LaPb2NbO6 (Amm2, #38) (+0.75% biaxial strain parallel to (001)) was studied in HSE06@PBE, where its theoretical minimum vertical band gap equals 4.337 eV. TaNbRu2 (I4/mmm) (at 5 GPa) was studied in DFT-PBE, where its DOS within ~0.2 eV of EF equals 1.075 states/eV per atom and its Fermi velocity averaged over the Fermi surface equals 4.151 10⁵ m/s. Within DFT (LDA), PdNiSi (F-43m, #216) is found to have a DOS within ~0.2 eV of EF of 0.569 states/eV per atom, a Fermi velocity averaged over the Fermi surface of 7.073 10⁵ m/s, a C11 of 206.8 GPa, a C12 of 175.9 GPa and a C44 of -6.76 GPa. Within DFT-PBEsol, KLaHfTiO6 (Pmm2, #25) (-1.2% biaxial strain parallel to (100)) is found to have a lattice parameter a of 4.015 Å, a length of lattice vector b of 15.74 Å, a c of 3.984 Å, a theoretical density of 6.598 g cm⁻³, a mean NN distance of 2.093 Å and a smallest first-neighbour distance of oxygen of 1.858 Å. Within PET-MAD-S 1.6 (machine-learned potential), Al3As2Sb (Cm, #8) is found to have a V/N of 25 Å^3/atom. Within DFT-PBE, 2H-CuGaO2 (+1.6% biaxial strain parallel to (0001)) is found to have a lattice parameter a of 3.070 Å, a c of 11.49 Å, a theoretical density of 5.851 g cm⁻³, a mean NN distance of 1.912 Å, a smallest first-neighbour distance of gallium of 2.037 Å and a largest Ga–ligand distance in the first coordination shell of 2.037 Å. As measured, unstrained CuGaO2 (R-3m) has a density of 6.034 g/cm³ (X-ray). Within PBE+U, CuFeMnO4 (Cmcm, #63) is found to have a magnetization M of 0.3 Bohr magnetons per atom. ordered In0.5Ga0.5N (P-4m2, #115) (+1.8% shear deformation between [110] and [001]) was studied in DFT-PBE (remark: without LO-TO splitting), where its highest Γ-point phonon frequency equals 588 cm^-1. Within DFT-r2SCAN, a 2D form of ordered WS1.5Se0.5 (uniaxial strain of +0.5% parallel to the shortest primitive vector) (remark: doubtful) is found to have an electron affinity of 3.6 eV. Sr2ZrPbS6 (P-3m1, #164) (at p = 4.5 GPa) was studied in DFT-PBEsol, where its theoretical band gap equals 0.0 eV. Within MACE-MPA-0 (machine-learned potential), Sr2ZrRuO6 (I4/m, #87) is found to have a V/N of 13 Å^3/atom. Within MACE-MPA-0 (machine-learned potential), FeMnNi2 (F-43m, #216) (remark: not the ground state) is found to have a lowest zone-center optical phonon frequency (negative if imaginary) of 181.9 cm^-1.